DFT results

compound & case & theory & height of Ru above the clean surface's top atoms [Å] & displacement of Ru from the lattice site [Å] & distance from Ru to the nearest Si [Å] & distance from Ru to the nearest Ni [Å] & Bader charge of Ru [e] & largest displacement of a host atom [Å] \\
\hline
Ru_Si defect 3.3 Å beneath the Ni/Si-terminated (010) surface of NiSi & axes b < a < c & rev-vdW-DF2 & -2.93 & 0.72 & 2.38 & 2.53 & -0.45 & 1.00 \\